Computed values

formula & space group & system & theory & remark & result \\
\hline
Cu₃Ni₃S₈ & R-3m & neutral Cu-on-Ni antisite (CuNi), calculated in a cell of 28 atoms & PBEsol & - & density of states within about 0.4 eV of the Fermi energy 0.655 states/eV per atom \\
Au₅Y & F-43m & Ni-for-Au substitution (NiAu) (6-fold site), 20% Ni substitution & HSE06 & - & density of states within about 0.4 eV of the Fermi energy 0.407 states/eV per atom \\
ZnMg₄Sr & Pmma & neutral Zn-on-Mg antisite (ZnMg) (next to 2 Zn), calculated in a cell of 24 atoms & r2SCAN & - & density of states within about 0.4 eV of the Fermi energy 0.465 states/eV per atom \\
Mn₂YB₂ & I4/mmm & Al-for-B substitution (AlB), 1 in every 10 substituted & HSE06 & doubtful: the cell isn't fully relaxed & density of states within about 0.4 eV of the Fermi energy 0.318 states/eV per atom; electron spin polarization in an energy window around E_F 37.10 %; net spin magnetic moment per cell 34.13 μ_B; largest on-site spin moment 3.646 μ_B \\
Cs₄O₅At & I4 & neutral O interstitial (Oᵢ), calculated in a cell of 30 atoms & HSE06 & doubtful: the average over energy may be far from the value at the Fermi level itself, and can even change the other way & density of states within about 0.4 eV of the Fermi energy 0.233 states/eV per atom \\
TiVO3 & R32 & neutral V vacancy, 40-atom cell & HSE06 & not the ground state & density of states within about 0.4 eV of the Fermi energy 0.058 states/eV per atom; electron spin polarization in an energy window around E_F 4.76 %; net spin magnetic moment per cell 17 μ_B; largest on-site spin moment 2.025 μ_B \\
Nb₅Ge₂Sb & Fmmm & As-for-Sb substitution (AsSb), 1 in every 4 substituted & HSEsol & - & density of states within about 0.4 eV of the Fermi energy 0.431 states/eV per atom \\
D022 Al₃Ti & - & vanadium-for-Al substitution (site 2 of 2), 1 in every 27 substituted & PBEsol & - & density of states within about 0.4 eV of the Fermi energy 0.517 states/eV per atom \\
SnNbTi₂ & Fm-3m & neutral missing Ti atom (VTi), calculated in a cell of 32 atoms & PBEsol & - & density of states within about 0.4 eV of the Fermi energy 0.839 states/eV per atom \\
Pa₃P₄ & I-43d & neutral missing P atom (VP), calculated in a cell of 28 atoms & optB88-vdW & - & density of states within about 0.4 eV of the Fermi energy 1.631 states/eV per atom \\
Ti₄HfC₂N₃ & R3m & neutral missing Hf atom (VHf), calculated in a cell of 40 atoms & PBEsol & - & density of states within about 0.4 eV of the Fermi energy 0.277 states/eV per atom \\
K2H2Co3V2O10 & C2/m & N substituting for O (site 4 of 4), 1 in 20 & HSE12 & - & density of states within about 0.4 eV of the Fermi energy 0.000 states/eV per atom; net spin magnetic moment per cell 19 μ_B; largest on-site spin moment 3.175 μ_B \\
CuAu₅Ca₆ & C2/m & neutral Cu-on-Ca antisite (CuCa) (next to 6 Au and 2 Cu), calculated in a cell of 36 atoms & HSE06 & - & density of states within about 0.4 eV of the Fermi energy 0.509 states/eV per atom \\
Sc2Zr2BiAs & I4mm & - & r2SCAN & - & density of states within about 0.4 eV of the Fermi energy 0.833 states/eV per atom \\
V₈SO₁₅ & Imm2 & - & HSE03 & - & density of states within about 0.4 eV of the Fermi energy 0.053 states/eV per atom; electron spin polarization in an energy window around E_F 100 %; largest on-site spin moment 1.120 μ_B \\
AlB2-type MgB₂ & P6/mmm & - & OFR2 & - & density of states within about 0.4 eV of the Fermi energy 0.225 states/eV per atom \\